Formula; Space group; Case; Method; Bader charge of Zn (ground state) [e]
wurtzite AlN; P63mc; Hf on Al's site next to Zn on Al's site, charge 0, atom: Zn with 4 N at 2.01 to 2.06 Å, part of the defect; r2SCAN; 1.08